First-principles data

When the reaction SiCl4 → SiCl3* + Cl* (opening one of the surface's Si-O bonds) on dried a-SiO2 with strained, exposed Si sites and 1.4 free OH/nm² (slab cell with a surface area of 1.45 nm²) is calculated with ωB97M-V//r²SCAN+rVV10 with a CCSD(T) cluster correction (remark: r2SCAN+rVV10 missed its lab check on barriers; one patch of a glass that a learned potential made; the slab has a lower form), the ETS − E(separated reactants) is 0.20 eV.
We ran DD-RSH-CAM on the N_Sb defect in zinc-blende GaSb (remark: a lower state may be missing) and found that its highest stable defect charge state is 0.00 e.
When the step with initial state SiC* and final state C* + Si* on Rh (211) is calculated with optB88-vdW//rev-vdW-DF2 (remark: not checked against measurements), the reaction energy for separately adsorbed reactants and products is -0.94 eV.
We ran r²SCAN+rVV10 on one H2 molecule in hydrogenated amorphous silicon (a-Si:H) containing 10% hydrogen (H12Si108 supercell) (energetically preferred site in one glass model, centered 2.7 Å from the nearest atom of the unperturbed network, closest approach H–H at 2.37 Å) (remark: not checked against measurements; a learned potential made the glass) and found that its insertion energy (from the gas phase, negative when bound) is -0.13 eV and its zero-point energy (ZPE) contribution to the energy of solution is 0.04 eV.
We ran detailed balance with unit sticking on RPBE//rev-vdW-DF2 on CH3C(CH2)NH2 on Ni-terminated delta-Ni2Si(100) (axes b < a < c) (remark: the same calculation in rev-vdW-DF2 missed its lab check on binding energies) and found that its log10(k_des/s⁻¹) at 200 °C is 10.3, its log10(k_des/s⁻¹) at 300 °C is 11.7 and its log10(k_des/s⁻¹) at 400 °C is 12.6.
When the second intermediate in the aqueous cleavage of the Ti-N bond of Ti(OH)3-NHTi(OH)3 (a cluster model of the oxidised surface of a nitride of Ti) by NH2OH (by its O) (3 further explicit waters, etchant at 1 mol/L, a path on which the metal first binds the new group; at this point: with the bond whole and a new group other than water on the metal) is calculated with B3LYP-D4/C-PCM, the r(Ti–N_leaving) is 2.158 Å.
When a 5-atom Pt cluster on bare AlN(10-10) (lowest form found, unreacted with the surface) is calculated with DFT (PBEsol) (remark: the same calculation in r2SCAN+rVV10 missed its lab check; a larger cell may hold a lower, longer shape; the program warned about an electronic state), the energy released per atom on forming the adsorbed cluster from free gas-phase atoms (positive if exothermic) is 5.32 eV.
When Ruddlesden-Popper-type Ba2ZrO4 ((001) layer, +2% equibiaxial strain, P42/ncm monodomain, Ruddlesden-Popper aristotype axes a ≤ b, constant-strain conditions at 0 K) is calculated with r²SCAN+rVV10 with PBEsol's Born charges and ε∞ (remark: not checked against measurements), the average static dielectric constant is 50.4, the static relative permittivity along the film normal is 18.2, the εa(0) is 66.5, the static permittivity in the b direction is 66.5 and the zero-frequency relative permittivity for E ∥ c is 18.2.
When the [RuO2(OH)(H2O)2]⁺ cation in water (triangular bipyramid, multiplicity 1) is calculated with ωB97M-V/SMD//B3LYP-D4 with no outer waters (remark: a closed shell was kept, though an open one is lower), the IAO partial charge of Ru is 1.84 e, the average intrinsic atomic orbital (IAO) charge per coordinated water molecule is 0.26 e, the partial charge on the hydroxide ligand from intrinsic atomic orbital analysis is -0.34 e, the mean intrinsic atomic orbital (IAO) charge per oxo group is -0.51 e and the most positive H atomic charge (IAO) is 0.462 e.
We ran r²SCAN-D4//ωB97X-D3(BJ) on the gas-phase dissociation dmbd → CH3C(CH2)C(CH2)2 + H (parent molecule: 2,3-dimethyl-1,3-butadiene) (remark: not checked against measurements) and found that its bond dissociation energy (BDE) at 0 K is 3.60 eV.
We ran DFT (PBEsol) on hexagonal GaN (layered, basal planes fixed flat) with 18.8% Zn cation-site occupancy and a compensating N-site vacancy fraction of 6.25% (0 GPa, Ga39Zn9N45 quasirandom supercell, single configuration) (remark: not checked against measurements) and found that its a lattice parameter is 3.354 Å and its lattice constant c is 4.623 Å.
We ran ωB97X-D3(BJ) on gaseous ZnMe(OCH2CF3)⁻ (doublet, anion of: methyl(2,2,2-trifluoroethoxo)zinc) and found that its zinc–carbon distance (centre to ligand) is 2.026 Å, its R_Zn–O is 1.933 Å and its carbon–zinc–oxygen angle is 120 deg.